formula  space group  system  theory  remark  result
wurtzite aluminum nitride  P6₃mc, hexagonal  Hf_Al-Y_Al associate, charge 0, spin 1/2, about C1 symmetry, nucleus: Y with 5 N at 2.16 to 2.99 Å, part of the defect, 3.1 Å from the atom with the most spin  DD-PBE0 on HSE06 geometries  hardly checked against measurements for such a metal; the isotropic part lacks core polarization  ⁸⁹Y isotropic hyperfine coupling constant -25.0 MHz; ⁸⁹Y dipolar hyperfine coupling constant T (A∥ = A_iso + 2T) -11.1 MHz
triclinic Ge₄SeS₃  P1̄, triclinic  Moᵢ center, ordered phase of the alloy  r2SCAN+rVV10 with HSE06 band edges  a lower state may be missing; less sure for a partly filled d or f shell; a charge may not be stable; an unsure finite-size correction  (4+/3+) transition level above the valence band 0.11 eV; (4+/3+) transition level below the conduction band 1.50 eV
interstitial O near the interface of amorphous HfO2 on amorphous SiO2  -  1.0 Å into the amorphous HfO2 from interface 2, bonded to 2 Hf + 1 O at charge +2, bonded to 2 Hf + 1 Si at charge -2  TASK  one site in one model; shallow levels aren't counted; the defect moves or rebonds away from this site  equilibrium charge state for EF = E_VBM of a-HfO₂ 2 e; q at EF = E_CBM of amorphous HfO₂ -2 e
SiHCl₃* → SiHCl₂* + Cl* step on CsCl-type RuSi(110) with Ru/Si termination and a tmm precoverage of 2.1 nm⁻²  -  0.97 nm² cell, tmm: trimethylenemethane  harmonic transition-state theory on optB88-vdW//rev-vdW-DF2  the same calculation in rev-vdW-DF2 missed its lab check on clean surfaces' barriers  log10 of the reverse rate constant in s⁻¹ at 300 °C, per site at unit coverages -4.0; log10(reaction probability per collision from the gas) at 300 °C, site blocking by the layer ignored -5.1
hydroxyl-covered α-Al₂O₃(0001) bearing 5.1 bridging and 5.1 terminal OH per nm²  -  Cl atom (no bond to the surface; accepting 3 H bonds from O) of reacted HCl (split into Cl (with no bond to the surface) and H (on O)), coverage 0.73 × 10¹⁴ cm⁻²  r2SCAN+rVV10  other products may be lower  shortest H···acceptor distance among hydrogen bonds accepted from O 1.76 Å; z coordinate relative to the highest non-hydrogen atom of the slab without adsorbate 1.0 Å
atomic chlorine adsorbed on the Si-terminated (101̄2) surface of TaSi₂ with 7.9 preadsorbed CH₃ per nm²  -  slab cell with a surface area of 1.53 nm²  rev-vdW-DF2  the surface itself rearranges; the layer has a lower arrangement that the search missed  smallest bond length between Cl of the adsorbate and Ta of the surface 2.50 Å
amorphous 10:1:1 indium-gallium-zinc oxide  -  Zn atom (bonded to 4 O; 3.25 Å from the defect) at an O vacancy with one H 3.3 Å away (charge -1; as H on metal; the missing O was bonded to 2 Ga and 1 Zn; the metals nearest to the vacant site are Ga at 1.6 Å, In at 2.0 Å, Ga at 2.2 Å, Zn at 3.3 Å and In at 3.7 Å)  LAK on r2SCAN geometries  such values missed their lab check; a learned potential made the glass; it may ionize in a larger cell; metals trap two of the electrons, and in HSE06 such forms are almost never as stable as charge +1; includes a lasting rearrangement of the glass  ⁶⁷Zn quadrupole coupling C_Q (eQV_zz/h) -15.8 MHz
gaseous MnCp(CO)(NCMe)⁻  -  quartet, rearranged, anion of: (acetonitrile)(carbonyl)(cyclopentadienyl)manganese  r2SCAN-D4//ωB97X-D3(BJ)  a ground state's spin is unsure  doublet-state electronic energy with respect to the quartet state -0.15 eV